Q: What does r2SCAN give for Tl2Au4S3 (Pmmn)?
A: The vibrational free energy (50 K) is 22 meV/atom, the vibrational free energy (100 K) is 13 meV/atom, the vibrational free energy (200 K) is -20 meV/atom, the vibrational free energy (298 K) is -63 meV/atom, the vibrational free energy (600 K) is -239 meV/atom and the vibrational free energy (1000 K) is -531 meV/atom.

Task: estimate the r2SCAN result for Na₂Mg(SeO₄)₂·2H₂O (P1̄, #2).
Answer: vibrational free energy (50 K) 122 meV/atom, vibrational free energy (100 K) 121 meV/atom, vibrational free energy (200 K) 112 meV/atom, vibrational free energy (298 K) 97 meV/atom, vibrational free energy (600 K) 20 meV/atom and vibrational free energy (1000 K) -130 meV/atom

Task: estimate the r2SCAN result for LaCuSeS (P2₁/c, #14).
Answer: vibrational free energy (50 K) 27 meV/atom, vibrational free energy (100 K) 22 meV/atom, vibrational free energy (200 K) 0.0 meV/atom, vibrational free energy (298 K) -34 meV/atom, vibrational free energy (600 K) -179 meV/atom and vibrational free energy (1000 K) -431 meV/atom

Q: What does r2SCAN give for Gd₂W₂O₉ (P1̄, #2)?
A: The vibrational free energy (50 K) is 68 meV/atom, the vibrational free energy (100 K) is 66 meV/atom, the vibrational free energy (200 K) is 55 meV/atom, the vibrational free energy (298 K) is 37 meV/atom, the vibrational free energy (600 K) is -54 meV/atom and the vibrational free energy (1000 K) is -229 meV/atom.

Task: estimate the r2SCAN result for half-Heusler HfIrSb (F-43m).
Answer: vibrational free energy (50 K) 26 meV/atom, vibrational free energy (100 K) 22 meV/atom, vibrational free energy (200 K) 2 meV/atom, vibrational free energy (298 K) -30 meV/atom, vibrational free energy (600 K) -172 meV/atom and vibrational free energy (1000 K) -419 meV/atom

Q: What does r2SCAN give for cubic BaF2 (Fm-3m)?
A: The vibrational free energy (50 K) is 33 meV/atom, the vibrational free energy (100 K) is 30 meV/atom, the vibrational free energy (200 K) is 12 meV/atom, the vibrational free energy (298 K) is -16 meV/atom, the vibrational free energy (600 K) is -144 meV/atom and the vibrational free energy (1000 K) is -374 meV/atom.

Task: estimate the r2SCAN+rVV10 result for LaCuSe₂ (P2/m, #10).
Answer: vibrational free energy (50 K) 22 meV/atom, vibrational free energy (100 K) 17 meV/atom, vibrational free energy (200 K) -8 meV/atom, vibrational free energy (298 K) -44 meV/atom, vibrational free energy (600 K) -200 meV/atom and vibrational free energy (1000 K) -465 meV/atom

Task: estimate the r2SCAN+U result for Sr₂InMoO₆ (P2₁/c, #14).
Answer: vibrational free energy (50 K) 56 meV/atom, vibrational free energy (100 K) 54 meV/atom, vibrational free energy (200 K) 43 meV/atom, vibrational free energy (298 K) 23 meV/atom, vibrational free energy (600 K) -75 meV/atom and vibrational free energy (1000 K) -263 meV/atom

Q: What does r2SCAN give for Cs₃B₆H₁₂S₄Br (P6₃mc, #186)?
A: The vibrational free energy (50 K) is 153 meV/atom, the vibrational free energy (100 K) is 151 meV/atom, the vibrational free energy (200 K) is 140 meV/atom, the vibrational free energy (298 K) is 124 meV/atom, the vibrational free energy (600 K) is 50 meV/atom and the vibrational free energy (1000 K) is -90 meV/atom.

Task: estimate the r2SCAN+rVV10 result for SnSb₂Te₄ (R3̄m, #166).
Answer: vibrational free energy (50 K) 14 meV/atom, vibrational free energy (100 K) 5 meV/atom, vibrational free energy (200 K) -29 meV/atom, vibrational free energy (298 K) -74 meV/atom, vibrational free energy (600 K) -258 meV/atom and vibrational free energy (1000 K) -563 meV/atom

Task: estimate the r2SCAN+rVV10 result for K₂CuBr₃ (Pnma, #62).
Answer: vibrational free energy (50 K) 17 meV/atom, vibrational free energy (100 K) 10 meV/atom, vibrational free energy (200 K) -20 meV/atom, vibrational free energy (298 K) -62 meV/atom, vibrational free energy (600 K) -234 meV/atom and vibrational free energy (1000 K) -522 meV/atom

Q: What does r2SCAN+U give for SrFeIrO₅ (P1̄, #2)?
A: The vibrational free energy (50 K) is 64 meV/atom, the vibrational free energy (100 K) is 62 meV/atom, the vibrational free energy (200 K) is 52 meV/atom, the vibrational free energy (298 K) is 35 meV/atom, the vibrational free energy (600 K) is -55 meV/atom and the vibrational free energy (1000 K) is -231 meV/atom.